Relaxed structures from a DFT study of an Al vacancy near the interface of pseudomorphic Al0.25Ga0.75N on GaN(0001)

They can include metastable forms and reference structures, such as a clean host or a free molecule. Learned potentials proposed many of the starting structures, and made any amorphous part.

A periodic cell (Al19Ga140N160, charge +4, net moment 1 μB), relaxed in r2SCAN:
319
Lattice="12.7344 0 0 0 11.0283 0 0 0 25.7721" pbc="T T T"
N 6.354 7.35 0.637
N 3.172 1.833 0.676
N 6.355 1.837 0.72
N 9.536 1.836 0.673
N 12.72 1.837 0.718
N 1.575 4.59 0.722
N 4.763 4.595 0.71
N 7.943 4.601 0.695
N 11.13 4.592 0.718
N 3.171 7.349 0.713
N 9.527 7.348 0.695
N 12.716 7.35 0.674
N 1.578 10.105 0.721
N 4.763 10.105 0.722
N 7.945 10.105 0.717
N 11.125 10.105 0.716
Ga 1.583 0.92 1.364
Ga 4.757 0.923 1.368
Ga 7.953 0.923 1.366
Ga 11.124 0.92 1.363
Ga 3.169 3.667 1.362
Ga 6.355 3.678 1.366
Ga 9.536 3.671 1.356
Ga 12.72 3.672 1.375
Ga 1.57 6.432 1.361
Ga 4.769 6.435 1.355
Ga 7.935 6.436 1.355
Ga 11.13 6.434 1.357
Ga 3.166 9.185 1.375
Ga 6.354 9.176 1.359
Ga 9.54 9.183 1.369
Ga 12.72 9.181 1.364
N 1.585 0.919 3.304
N 4.766 0.918 3.304
N 7.952 0.917 3.303
N 11.131 0.919 3.302
N 3.177 3.674 3.301
N 6.36 3.677 3.302
N 9.539 3.675 3.297
N 12.724 3.675 3.311
N 1.581 6.434 3.301
N 4.771 6.434 3.295
N 7.946 6.434 3.294
N 11.132 6.434 3.297
N 3.176 9.188 3.309
N 6.359 9.184 3.297
N 9.541 9.186 3.304
N 12.725 9.187 3.303
Ga 6.36 1.838 3.947
Ga 9.543 1.839 3.95
Ga 12.726 1.836 3.948
Ga 1.585 4.595 3.946
Ga 4.768 4.596 3.946
Ga 7.951 4.596 3.946
Ga 11.132 4.596 3.946
Ga 3.176 7.349 3.946
Ga 9.541 7.349 3.948
Ga 12.725 7.351 3.949
Ga 1.583 10.109 3.948
Ga 4.769 10.107 3.948
Ga 7.95 10.107 3.947
Ga 11.134 10.108 3.947
Ga 3.175 1.838 3.952
Ga 6.359 7.35 3.952
N 3.181 1.839 5.898
N 6.364 1.84 5.896
N 9.548 1.84 5.897
N 12.732 1.838 5.896
N 1.59 4.596 5.894
N 4.774 4.597 5.895
N 7.956 4.598 5.896
N 11.138 4.596 5.896
N 3.183 7.351 5.895
N 6.365 7.352 5.899
N 9.546 7.351 5.896
N 12.731 7.352 5.897
N 1.589 10.109 5.895
N 4.774 10.109 5.896
N 7.956 10.109 5.896
N 11.139 10.109 5.896
Ga 1.589 0.919 6.53
Ga 4.773 0.92 6.529
Ga 7.956 0.92 6.528
Ga 11.141 0.92 6.528
Ga 3.181 3.677 6.529
Ga 6.365 3.678 6.531
Ga 9.548 3.678 6.531
Ga 12.733 3.677 6.529
Ga 1.59 6.433 6.529
Ga 4.773 6.434 6.532
Ga 7.957 6.434 6.534
Ga 11.14 6.434 6.531
Ga 3.181 9.19 6.529
Ga 6.364 9.19 6.532
Ga 9.549 9.19 6.531
Ga 12.733 9.191 6.529
N 1.595 0.92 8.486
N 4.777 0.921 8.486
N 7.961 0.921 8.485
N 11.146 0.921 8.484
N 0.004 3.679 8.488
N 3.186 3.679 8.486
N 6.371 3.68 8.492
N 9.552 3.68 8.49
N 1.596 6.435 8.485
N 4.78 6.436 8.491
N 7.962 6.435 8.495
N 11.145 6.436 8.49
N 0.005 9.192 8.485
N 3.186 9.191 8.487
N 6.369 9.191 8.491
N 9.554 9.19 8.492
Ga 0.005 1.839 9.109
Ga 3.186 1.841 9.109
Ga 6.369 1.838 9.108
Ga 9.555 1.838 9.104
Ga 1.597 4.599 9.112
Ga 4.775 4.597 9.111
Ga 7.963 4.598 9.116
Ga 11.148 4.597 9.108
Ga 0.007 7.355 9.107
Ga 3.186 7.354 9.11
Ga 6.37 7.354 9.114
Ga 9.555 7.352 9.114
Ga 1.595 10.112 9.111
Ga 4.776 10.113 9.11
Ga 7.961 10.113 9.107
Ga 11.151 10.113 9.107
N 0.01 1.839 11.075
N 3.19 1.844 11.072
N 6.373 1.839 11.076
N 9.561 1.84 11.068
N 1.604 4.602 11.08
N 4.779 4.6 11.079
N 7.968 4.601 11.096
N 11.152 4.598 11.075
N 0.015 7.356 11.072
N 3.193 7.353 11.077
N 6.377 7.355 11.091
N 9.56 7.351 11.094
N 1.6 10.113 11.078
N 4.781 10.114 11.078
N 7.965 10.117 11.075
N 11.158 10.115 11.073
Ga 1.602 0.922 11.695
Ga 4.777 0.925 11.691
Ga 7.969 0.928 11.688
Ga 11.154 0.924 11.691
Ga 0.014 3.677 11.682
Ga 3.19 3.677 11.7
Ga 6.364 3.675 11.679
Ga 9.568 3.672 11.683
Ga 1.604 6.438 11.7
Ga 4.777 6.434 11.691
Ga 7.967 6.438 11.695
Ga 11.167 6.434 11.684
Ga 0.013 9.192 11.695
Ga 3.189 9.19 11.688
Ga 6.373 9.203 11.685
Ga 9.564 9.204 11.669
N 0.017 3.68 13.645
N 9.57 9.209 13.638
N 1.636 0.939 13.671
N 4.751 0.944 13.668
N 8.001 0.948 13.666
N 11.128 0.942 13.667
N 3.198 3.649 13.681
N 9.573 3.639 13.668
N 6.364 3.675 13.654
N 1.587 6.456 13.683
N 4.814 6.452 13.675
N 7.945 6.456 13.74
N 11.206 6.451 13.669
N 0.017 9.158 13.672
N 3.194 9.184 13.656
N 6.377 9.174 13.668
Al 9.57 1.834 14.247
Ga 7.972 4.55 14.206
Al 6.346 7.383 14.206
Ga 9.615 7.382 14.2
Ga 7.976 10.125 14.243
Ga 0.018 1.842 14.26
Al 3.191 1.844 14.254
Ga 6.372 1.83 14.26
Ga 1.604 4.599 14.267
Ga 4.779 4.604 14.274
Ga 11.167 4.594 14.255
Al 0.033 7.36 14.256
Ga 3.202 7.353 14.283
Ga 1.606 10.114 14.267
Ga 4.773 10.123 14.253
Ga 11.171 10.122 14.257
N 3.193 1.848 16.163
N 9.566 1.844 16.158
N 0.016 1.879 16.233
N 6.377 1.875 16.239
N 1.573 4.584 16.243
N 11.188 4.581 16.236
N 0.034 7.355 16.168
N 6.377 7.382 16.163
N 9.594 7.401 16.241
N 1.643 10.089 16.242
N 4.749 10.099 16.229
N 8.015 10.104 16.22
N 11.133 10.095 16.234
N 4.824 4.601 16.276
N 7.94 4.567 16.252
N 3.24 7.375 16.29
Ga 7.987 6.441 16.364
Ga 1.606 0.922 16.82
Ga 4.769 0.928 16.811
Ga 7.98 0.933 16.809
Ga 11.161 0.927 16.807
Al 0.018 3.675 16.822
Ga 3.184 3.673 16.818
Al 6.365 3.667 16.813
Ga 9.584 3.665 16.801
Ga 1.619 6.432 16.83
Ga 11.194 6.429 16.799
Ga 0.022 9.19 16.821
Al 3.199 9.192 16.83
Ga 6.385 9.221 16.771
Al 9.571 9.215 16.796
Ga 4.843 6.446 16.855
N 6.347 3.649 18.723
N 0.002 3.683 18.726
N 3.189 9.179 18.739
N 9.561 9.213 18.708
N 6.37 9.454 18.699
N 1.62 0.933 18.789
N 11.131 0.945 18.779
N 4.719 0.95 18.788
N 8.012 0.962 18.79
N 3.172 3.64 18.791
N 9.571 3.64 18.781
N 1.612 6.447 18.804
N 11.213 6.442 18.778
N 0.009 9.145 18.794
N 4.944 6.479 18.969
Al 3.155 1.832 19.399
Ga 6.348 1.771 19.401
Al 9.591 1.809 19.395
Ga 0.015 1.852 19.403
Ga 1.58 4.59 19.415
Ga 11.172 4.584 19.418
Al 0.066 7.355 19.399
Ga 1.592 10.115 19.408
Ga 4.714 10.134 19.408
Ga 8.008 10.144 19.407
Ga 11.196 10.153 19.402
Ga 7.944 4.23 19.497
Ga 4.752 4.465 19.459
Ga 3.162 7.398 19.471
Ga 9.881 7.55 19.486
N 6.157 6.758 19.6
N 6.192 6.948 20.859
N 3.153 1.823 21.284
N 9.551 1.836 21.278
N 12.701 7.348 21.281
N 9.521 7.392 21.324
N 11.09 10.081 21.349
N 6.354 1.86 21.354
N 12.72 1.87 21.356
N 4.766 4.516 21.375
N 7.914 4.537 21.351
N 1.536 4.571 21.364
N 11.162 4.572 21.359
N 3.119 7.394 21.393
N 1.607 10.083 21.36
N 4.709 10.084 21.355
N 7.986 10.089 21.35
Ga 7.972 6.39 21.902
Ga 1.57 0.909 21.99
Ga 11.139 0.915 21.99
Ga 4.723 0.959 21.996
Ga 7.976 0.966 21.994
Ga 3.119 3.631 22.006
Al 6.327 3.644 22.013
Ga 9.583 3.643 22.01
Al 12.723 3.66 21.988
Ga 1.526 6.42 22.006
Ga 4.615 6.355 21.989
Ga 11.161 6.409 22.004
Al 3.141 9.19 22.011
Al 9.543 9.208 22.002
Ga 12.721 9.178 21.988
Ga 6.345 9.48 22.062
N 7.881 6.46 23.826
N 1.608 0.935 23.929
N 4.724 0.934 23.927
N 7.98 0.934 23.924
N 11.09 0.934 23.925
N 3.161 3.629 23.935
N 9.532 3.634 23.928
N 6.349 3.666 23.869
N 12.713 3.672 23.865
N 1.53 6.447 23.936
N 4.791 6.45 23.889
N 11.15 6.451 23.924
N 6.349 9.15 23.907
N 12.715 9.145 23.924
N 3.162 9.189 23.877
N 9.534 9.185 23.861
Ga 7.933 4.59 24.539
Al 6.341 7.342 24.529
Ga 9.525 7.354 24.538
Al 3.159 1.833 24.57
Ga 6.351 1.833 24.567
Al 9.541 1.833 24.568
Ga 12.719 1.84 24.558
Ga 1.562 4.586 24.565
Ga 4.757 4.579 24.557
Ga 11.136 4.586 24.563
Ga 3.152 7.357 24.558
Al 12.713 7.353 24.568
Ga 1.569 10.108 24.563
Ga 4.723 10.112 24.577
Ga 7.973 10.111 24.573
Ga 11.131 10.106 24.559

A periodic cell (Al19Ga140N160, charge +3), relaxed in r2SCAN:
319
Lattice="12.7344 0 0 0 11.0283 0 0 0 25.7721" pbc="T T T"
N 6.375 7.358 0.642
N 0.012 1.846 0.716
N 3.196 1.845 0.667
N 6.376 1.849 0.714
N 9.56 1.846 0.67
N 1.601 4.6 0.715
N 4.787 4.611 0.689
N 7.966 4.608 0.7
N 11.154 4.6 0.715
N 0.013 7.359 0.67
N 3.203 7.356 0.69
N 9.558 7.359 0.704
N 1.607 10.114 0.715
N 4.79 10.112 0.699
N 7.967 10.114 0.704
N 11.154 10.116 0.718
Ga 4.781 0.926 1.349
Ga 7.973 0.928 1.349
Ga 3.197 3.678 1.345
Ga 9.558 3.679 1.349
Ga 1.601 6.444 1.346
Ga 4.794 6.445 1.346
Ga 7.961 6.445 1.345
Ga 11.157 6.443 1.349
Ga 6.378 9.187 1.345
Ga 1.608 0.929 1.353
Ga 11.147 0.93 1.354
Ga 0.009 3.682 1.365
Ga 6.375 3.688 1.352
Ga 0.012 9.191 1.354
Ga 3.198 9.193 1.352
Ga 9.56 9.197 1.357
N 1.6 0.924 3.299
N 4.779 0.922 3.295
N 7.965 0.923 3.295
N 11.146 0.925 3.3
N 0.006 3.681 3.307
N 3.192 3.679 3.293
N 6.371 3.682 3.296
N 9.553 3.68 3.296
N 1.599 6.439 3.293
N 4.784 6.439 3.292
N 7.961 6.44 3.292
N 11.149 6.439 3.296
N 0.007 9.192 3.3
N 3.192 9.192 3.297
N 6.373 9.19 3.292
N 9.555 9.194 3.3
Ga 0.005 1.841 3.941
Ga 3.19 1.842 3.941
Ga 6.372 1.842 3.935
Ga 9.555 1.843 3.942
Ga 1.6 4.6 3.938
Ga 4.781 4.6 3.939
Ga 7.963 4.601 3.938
Ga 11.146 4.6 3.938
Ga 0.006 7.356 3.941
Ga 3.191 7.355 3.939
Ga 6.373 7.356 3.943
Ga 9.555 7.356 3.937
Ga 1.599 10.113 3.938
Ga 4.782 10.112 3.938
Ga 7.963 10.113 3.938
Ga 11.148 10.114 3.938
N 0.001 1.839 5.894
N 3.185 1.84 5.894
N 6.368 1.84 5.89
N 9.551 1.839 5.893
N 1.594 4.597 5.893
N 4.776 4.598 5.893
N 7.959 4.597 5.892
N 11.142 4.596 5.891
N 0.002 7.353 5.894
N 3.186 7.353 5.893
N 6.367 7.353 5.895
N 9.55 7.353 5.891
N 1.594 10.11 5.892
N 4.777 10.11 5.892
N 7.959 10.11 5.891
N 11.143 10.111 5.891
Ga 1.592 0.92 6.525
Ga 4.777 0.92 6.524
Ga 7.959 0.92 6.525
Ga 11.142 0.92 6.526
Ga -0.001 3.677 6.525
Ga 3.185 3.678 6.527
Ga 6.367 3.677 6.527
Ga 9.551 3.677 6.525
Ga 1.593 6.434 6.527
Ga 4.776 6.434 6.53
Ga 7.96 6.434 6.527
Ga 11.142 6.434 6.524
Ga 0 9.192 6.525
Ga 3.184 9.191 6.527
Ga 6.368 9.191 6.527
Ga 9.551 9.191 6.525
N 1.587 0.917 8.485
N 4.773 0.917 8.484
N 7.955 0.918 8.485
N 11.137 0.917 8.486
N 3.181 3.674 8.489
N 6.362 3.674 8.492
N 9.546 3.674 8.484
N 12.728 3.675 8.487
N 1.588 6.432 8.489
N 4.771 6.431 8.493
N 7.954 6.432 8.489
N 11.137 6.431 8.483
N 3.18 9.187 8.491
N 6.364 9.187 8.489
N 9.547 9.189 8.486
N 12.729 9.19 8.485
Ga 3.18 1.833 9.108
Ga 6.364 1.832 9.114
Ga 9.546 1.837 9.112
Ga 12.729 1.835 9.111
Ga 1.586 4.592 9.108
Ga 4.771 4.592 9.116
Ga 7.957 4.593 9.11
Ga 11.135 4.595 9.112
Ga 3.178 7.349 9.115
Ga 6.363 7.35 9.113
Ga 9.548 7.352 9.111
Ga 12.726 7.351 9.107
Ga 1.584 10.108 9.11
Ga 4.773 10.109 9.109
Ga 7.957 10.109 9.111
Ga 11.138 10.109 9.114
N 3.177 1.828 11.074
N 6.361 1.828 11.084
N 9.541 1.836 11.077
N 12.725 1.831 11.077
N 1.582 4.589 11.077
N 4.766 4.59 11.095
N 7.954 4.591 11.078
N 11.128 4.594 11.08
N 3.174 7.345 11.094
N 6.357 7.347 11.088
N 9.542 7.349 11.078
N 12.72 7.349 11.072
N 1.58 10.106 11.078
N 4.771 10.108 11.077
N 7.953 10.107 11.079
N 11.134 10.107 11.081
Ga 1.581 0.915 11.699
Ga 4.767 0.914 11.704
Ga 7.957 0.913 11.708
Ga 11.131 0.916 11.703
Ga 3.166 3.661 11.689
Ga 6.37 3.666 11.686
Ga 9.541 3.669 11.707
Ga 12.719 3.67 11.687
Ga 1.568 6.426 11.688
Ga 4.767 6.428 11.696
Ga 7.958 6.426 11.692
Ga 11.13 6.43 11.704
Ga 3.175 9.197 11.683
Ga 6.363 9.194 11.692
Ga 9.543 9.186 11.698
Ga 12.723 9.185 11.7
N 12.715 3.671 13.648
N 1.607 0.93 13.674
N 4.738 0.921 13.686
N 7.982 0.924 13.687
N 11.096 0.934 13.676
N 3.16 3.618 13.672
N 9.53 3.639 13.687
N 6.37 3.662 13.659
N 1.529 6.439 13.671
N 4.787 6.44 13.727
N 7.924 6.443 13.67
N 11.149 6.446 13.682
N 12.721 9.149 13.675
N 3.176 9.198 13.655
N 6.362 9.156 13.67
N 9.537 9.182 13.666
Ga 4.76 4.536 14.211
Ga 3.124 7.366 14.209
Al 6.386 7.363 14.207
Al 3.171 1.813 14.262
Ga 6.364 1.819 14.279
Al 9.539 1.835 14.273
Ga 12.718 1.833 14.271
Ga 1.567 4.58 14.263
Ga 7.953 4.601 14.289
Ga 11.125 4.59 14.277
Ga 9.535 7.347 14.29
Al 12.703 7.35 14.262
Ga 1.57 10.109 14.27
Ga 4.779 10.097 14.285
Ga 7.95 10.102 14.29
Ga 11.131 10.11 14.275
N 6.351 7.345 16.14
N 3.184 1.811 16.172
N 9.53 1.842 16.18
N 12.724 1.87 16.24
N 4.783 4.545 16.246
N 1.545 4.563 16.24
N 11.151 4.574 16.248
N 12.704 7.346 16.171
N 3.143 7.38 16.243
N 1.617 10.078 16.242
N 11.101 10.093 16.243
N 6.358 1.866 16.253
N 7.901 4.611 16.285
N 9.504 7.381 16.278
N 4.764 10.053 16.282
N 7.962 10.065 16.28
Ga 4.745 6.416 16.381
Ga 1.577 0.911 16.822
Ga 4.773 0.897 16.84
Ga 7.957 0.908 16.839
Ga 11.124 0.926 16.838
Ga 3.147 3.637 16.811
Al 6.364 3.663 16.824
Ga 9.53 3.677 16.846
Al 12.708 3.667 16.832
Ga 1.538 6.413 16.81
Ga 11.112 6.428 16.838
Al 3.175 9.19 16.819
Al 9.552 9.193 16.845
Ga 12.719 9.183 16.832
Ga 7.897 6.467 16.879
Ga 6.371 9.122 16.878
N 6.363 3.666 18.724
N 12.712 3.685 18.729
N 3.194 9.18 18.719
N 9.593 9.215 18.735
N 1.608 0.932 18.787
N 4.768 0.857 18.812
N 7.99 0.901 18.804
N 11.098 0.967 18.799
N 3.154 3.595 18.783
N 9.485 3.692 18.812
N 1.515 6.426 18.782
N 11.112 6.455 18.803
N 0.003 9.148 18.798
N 7.746 6.666 18.932
N 6.47 8.897 18.929
Al 3.173 1.755 19.407
Ga 6.392 1.772 19.424
Al 9.537 1.86 19.411
Ga 12.719 1.857 19.412
Ga 1.552 4.565 19.424
Ga 7.893 4.645 19.447
Ga 11.12 4.598 19.418
Ga 9.545 7.429 19.448
Al 12.659 7.355 19.407
Ga 4.798 10.011 19.445
Ga 1.559 10.139 19.414
Ga 8.035 10.078 19.448
Ga 11.157 10.142 19.417
Ga 4.765 4.222 19.506
N 6.49 7.423 19.459
Ga 2.855 7.521 19.502
N 6.463 7.409 21.014
N 3.202 1.841 21.284
N 9.562 1.859 21.291
N 4.82 4.583 21.34
N 0.023 7.358 21.285
N 3.199 7.397 21.337
N 0.015 1.884 21.36
N 6.379 1.889 21.361
N 1.567 4.577 21.361
N 7.929 4.6 21.369
N 11.184 4.588 21.364
N 9.593 7.42 21.377
N 1.648 10.093 21.355
N 4.768 10.085 21.366
N 8.037 10.118 21.377
N 11.138 10.109 21.365
Ga 4.834 6.466 21.866
Ga 8.011 6.459 21.937
Ga 6.418 9.223 21.937
Ga 1.603 0.931 21.988
Ga 4.784 0.932 21.988
Ga 7.993 0.947 21.996
Ga 11.148 0.939 21.987
Ga 3.161 3.659 22.004
Al 6.402 3.677 22.001
Ga 9.569 3.679 21.986
Al 12.733 3.676 21.986
Ga 1.573 6.419 22.005
Ga 11.174 6.441 21.994
Ga 0.015 9.192 21.989
Al 3.203 9.22 21.999
Al 9.592 9.216 22.003
N 4.849 6.476 23.821
N 1.642 0.947 23.925
N 4.755 0.943 23.922
N 8.005 0.951 23.93
N 11.12 0.953 23.928
N 3.199 3.645 23.924
N 9.559 3.65 23.924
N 0.013 3.685 23.864
N 6.378 3.684 23.861
N 1.577 6.46 23.926
N 7.93 6.475 23.876
N 11.195 6.462 23.93
N 6.388 9.145 23.875
N 0.018 9.158 23.927
N 3.198 9.197 23.86
N 9.573 9.205 23.874
Ga 4.797 4.614 24.522
Ga 7.968 4.61 24.535
Ga 3.212 7.362 24.523
Al 6.386 7.363 24.527
Ga 9.567 7.371 24.538
Ga 4.793 10.109 24.534
Ga 7.982 10.115 24.539
Al 3.198 1.841 24.556
Ga 6.379 1.849 24.552
Ga 0.012 1.852 24.55
Al 9.564 1.85 24.558
Ga 1.595 4.596 24.555
Ga 11.159 4.601 24.551
Al 0.014 7.364 24.559
Ga 1.608 10.116 24.552
Ga 11.158 10.122 24.554

A periodic cell (Al19Ga140N160, charge +2, net moment 1 μB), relaxed in r2SCAN:
319
Lattice="12.7344 0 0 0 11.0283 0 0 0 25.7721" pbc="T T T"
N 6.379 7.36 0.64
N 0.014 1.847 0.71
N 3.198 1.847 0.658
N 9.562 1.847 0.666
N 6.378 1.851 0.706
N 1.603 4.601 0.703
N 4.789 4.611 0.682
N 7.967 4.608 0.693
N 11.156 4.601 0.71
N 0.017 7.359 0.663
N 3.205 7.357 0.683
N 9.561 7.36 0.701
N 1.611 10.114 0.706
N 4.792 10.112 0.692
N 7.969 10.115 0.701
N 11.156 10.117 0.715
Ga 1.611 0.929 1.342
Ga 4.782 0.927 1.336
Ga 7.974 0.93 1.34
Ga 11.149 0.931 1.346
Ga 3.199 3.68 1.334
Ga 6.376 3.689 1.343
Ga 9.559 3.68 1.34
Ga 1.604 6.443 1.335
Ga 4.796 6.445 1.336
Ga 7.964 6.445 1.337
Ga 11.161 6.444 1.34
Ga 0.015 9.191 1.344
Ga 3.2 9.193 1.343
Ga 6.38 9.189 1.337
Ga 9.562 9.198 1.35
Ga 0.012 3.683 1.355
N 1.601 0.924 3.292
N 4.78 0.922 3.287
N 7.966 0.924 3.29
N 11.147 0.925 3.296
N 0.007 3.681 3.3
N 3.193 3.679 3.286
N 6.372 3.682 3.291
N 9.555 3.68 3.291
N 1.6 6.439 3.287
N 4.785 6.439 3.285
N 7.962 6.439 3.287
N 11.151 6.439 3.291
N 0.008 9.192 3.293
N 3.192 9.192 3.291
N 6.374 9.191 3.287
N 9.556 9.194 3.297
Ga 0.007 1.841 3.935
Ga 3.191 1.842 3.934
Ga 6.372 1.842 3.93
Ga 9.555 1.843 3.937
Ga 1.601 4.6 3.931
Ga 4.781 4.6 3.932
Ga 7.964 4.601 3.933
Ga 11.147 4.6 3.933
Ga 0.008 7.355 3.936
Ga 3.191 7.355 3.932
Ga 6.373 7.356 3.937
Ga 9.556 7.356 3.933
Ga 1.6 10.113 3.932
Ga 4.783 10.112 3.931
Ga 7.964 10.114 3.933
Ga 11.149 10.114 3.934
N 0.001 1.838 5.89
N 3.185 1.839 5.888
N 6.368 1.839 5.886
N 9.55 1.839 5.891
N 1.594 4.596 5.887
N 4.776 4.596 5.887
N 7.959 4.596 5.888
N 11.142 4.596 5.888
N 0.001 7.352 5.889
N 3.185 7.352 5.887
N 6.367 7.353 5.89
N 9.55 7.353 5.888
N 1.594 10.109 5.887
N 4.777 10.11 5.887
N 7.959 10.11 5.888
N 11.143 10.11 5.889
Ga 1.592 0.919 6.523
Ga 4.777 0.919 6.524
Ga 7.958 0.919 6.525
Ga 11.142 0.919 6.525
Ga -0.001 3.677 6.523
Ga 3.184 3.677 6.524
Ga 6.367 3.676 6.525
Ga 9.55 3.677 6.525
Ga 1.592 6.433 6.524
Ga 4.775 6.433 6.526
Ga 7.959 6.433 6.526
Ga 11.141 6.433 6.524
Ga 0 9.191 6.524
Ga 3.185 9.191 6.524
Ga 6.368 9.191 6.526
Ga 9.55 9.191 6.525
N 1.587 0.916 8.482
N 4.772 0.915 8.483
N 7.953 0.916 8.485
N 11.135 0.916 8.484
N 3.178 3.672 8.484
N 6.362 3.672 8.488
N 9.543 3.674 8.484
N 12.727 3.674 8.485
N 1.586 6.431 8.484
N 4.769 6.429 8.486
N 7.953 6.43 8.485
N 11.134 6.431 8.483
N 3.179 9.187 8.486
N 6.362 9.187 8.485
N 9.544 9.188 8.486
N 12.728 9.188 8.483
Ga 3.179 1.833 9.111
Ga 6.362 1.833 9.118
Ga 9.544 1.836 9.115
Ga 12.728 1.833 9.113
Ga 1.586 4.592 9.112
Ga 4.769 4.591 9.116
Ga 7.954 4.593 9.117
Ga 11.133 4.593 9.116
Ga 3.176 7.348 9.115
Ga 6.361 7.349 9.114
Ga 9.544 7.349 9.117
Ga 12.726 7.349 9.111
Ga 1.585 10.106 9.114
Ga 4.772 10.106 9.115
Ga 7.953 10.107 9.118
Ga 11.136 10.107 9.117
N 3.175 1.827 11.074
N 6.358 1.828 11.086
N 9.537 1.834 11.078
N 12.723 1.828 11.076
N 1.581 4.588 11.077
N 4.763 4.587 11.084
N 7.949 4.592 11.082
N 11.124 4.592 11.081
N 3.17 7.344 11.083
N 6.354 7.346 11.079
N 9.536 7.346 11.082
N 12.718 7.346 11.073
N 1.58 10.103 11.078
N 4.769 10.103 11.081
N 7.946 10.104 11.084
N 11.131 10.104 11.082
Ga 1.58 0.913 11.704
Ga 4.765 0.91 11.711
Ga 7.951 0.911 11.715
Ga 11.128 0.915 11.708
Ga 3.168 3.662 11.7
Ga 6.36 3.668 11.699
Ga 9.536 3.669 11.713
Ga 12.718 3.668 11.692
Ga 1.571 6.426 11.699
Ga 4.763 6.426 11.7
Ga 7.946 6.428 11.71
Ga 11.126 6.429 11.71
Ga 3.174 9.187 11.695
Ga 6.358 9.182 11.709
Ga 9.538 9.184 11.706
Ga 12.721 9.183 11.705
N 12.71 3.667 13.648
N 1.607 0.926 13.674
N 4.735 0.917 13.687
N 7.975 0.921 13.691
N 11.092 0.933 13.678
N 3.163 3.621 13.675
N 9.524 3.638 13.689
N 6.357 3.667 13.666
N 1.534 6.44 13.674
N 4.782 6.436 13.685
N 7.905 6.446 13.687
N 11.144 6.446 13.684
N 6.355 9.139 13.687
N 12.718 9.147 13.675
N 3.175 9.184 13.662
N 9.532 9.181 13.669
Ga 3.15 7.343 14.249
Al 3.17 1.815 14.267
Ga 6.355 1.825 14.287
Al 9.534 1.833 14.278
Ga 12.718 1.829 14.277
Ga 1.567 4.579 14.269
Ga 4.753 4.57 14.251
Ga 7.942 4.6 14.299
Ga 11.122 4.588 14.283
Al 6.344 7.34 14.256
Ga 9.525 7.345 14.299
Al 12.705 7.346 14.266
Ga 1.574 10.101 14.277
Ga 4.774 10.092 14.296
Ga 7.941 10.096 14.3
Ga 11.128 10.106 14.281
N 3.179 1.804 16.171
N 9.526 1.84 16.183
N 12.723 1.863 16.242
N 4.772 4.547 16.248
N 1.536 4.558 16.235
N 11.146 4.573 16.249
N 6.304 7.319 16.188
N 12.697 7.345 16.169
N 3.14 7.37 16.246
N 1.618 10.073 16.245
N 11.099 10.091 16.244
N 6.354 1.868 16.257
N 7.897 4.61 16.289
N 9.498 7.381 16.284
N 4.762 10.052 16.285
N 7.957 10.064 16.286
Ga 4.714 6.397 16.712
Ga 1.579 0.904 16.835
Ga 4.768 0.896 16.847
Ga 7.949 0.911 16.848
Ga 11.122 0.924 16.843
Ga 3.14 3.631 16.822
Al 6.351 3.668 16.835
Al 12.704 3.663 16.834
Ga 1.532 6.41 16.821
Ga 11.111 6.429 16.845
Al 3.174 9.177 16.83
Ga 12.72 9.178 16.837
Ga 9.523 3.678 16.851
Ga 7.885 6.47 16.887
Ga 6.365 9.113 16.886
Al 9.549 9.194 16.851
N 6.333 3.7 18.73
N 12.703 3.673 18.728
N 3.211 9.139 18.724
N 9.595 9.224 18.739
N 1.622 0.914 18.796
N 4.768 0.858 18.812
N 7.978 0.923 18.81
N 11.097 0.966 18.802
N 3.145 3.587 18.782
N 9.482 3.697 18.814
N 1.511 6.421 18.781
N 11.127 6.46 18.807
N 0.008 9.149 18.798
N 7.763 6.679 18.941
N 6.488 8.908 18.939
Al 3.186 1.777 19.406
Ga 6.365 1.821 19.419
Ga 12.731 1.845 19.409
Al 9.534 1.866 19.41
Ga 4.72 4.488 19.401
Ga 1.552 4.562 19.404
Ga 7.879 4.647 19.442
Ga 11.122 4.599 19.416
Ga 3.072 7.35 19.398
Ga 9.563 7.435 19.449
Al 12.698 7.355 19.407
Ga 4.792 10.011 19.439
Ga 1.595 10.095 19.41
Ga 8.038 10.099 19.449
Ga 11.168 10.141 19.416
N 6.528 7.448 19.472
N 6.48 7.42 21.015
N 3.204 1.839 21.285
N 9.565 1.863 21.291
N 4.821 4.597 21.316
N 0.026 7.36 21.288
N 3.214 7.39 21.313
N 0.018 1.883 21.359
N 6.379 1.892 21.36
N 1.568 4.577 21.35
N 7.93 4.604 21.366
N 11.186 4.589 21.364
N 9.601 7.424 21.38
N 1.653 10.091 21.355
N 4.772 10.086 21.363
N 8.044 10.125 21.38
N 11.143 10.111 21.366
Ga 4.829 6.462 21.865
Ga 8.017 6.462 21.931
Ga 6.421 9.229 21.931
Ga 1.61 0.927 21.976
Ga 4.785 0.933 21.977
Ga 11.152 0.942 21.98
Ga 7.99 0.956 21.988
Al 0.007 3.679 21.976
Ga 3.18 3.669 21.97
Al 6.383 3.688 21.971
Ga 9.568 3.684 21.979
Ga 1.596 6.428 21.971
Ga 11.184 6.444 21.987
Ga 0.023 9.192 21.98
Al 3.206 9.2 21.97
Al 9.597 9.22 22
N 6.378 3.688 23.846
N 4.856 6.479 23.827
N 3.203 9.194 23.845
N 1.644 0.947 23.92
N 4.758 0.943 23.917
N 8.007 0.955 23.927
N 11.122 0.954 23.926
N 3.204 3.648 23.908
N 0.015 3.686 23.859
N 9.561 3.651 23.922
N 1.583 6.462 23.91
N 7.935 6.477 23.874
N 11.199 6.463 23.928
N 6.393 9.148 23.873
N 0.021 9.16 23.924
N 9.577 9.207 23.873
Al 3.201 1.845 24.54
Ga 0.016 1.852 24.54
Ga 6.38 1.854 24.538
Al 9.566 1.852 24.55
Ga 1.603 4.6 24.534
Ga 4.798 4.615 24.509
Ga 7.966 4.61 24.521
Ga 11.163 4.601 24.541
Al 0.022 7.363 24.546
Ga 3.215 7.363 24.509
Al 6.39 7.365 24.522
Ga 9.571 7.371 24.531
Ga 1.615 10.115 24.537
Ga 4.793 10.109 24.52
Ga 7.984 10.118 24.531
Ga 11.164 10.124 24.546
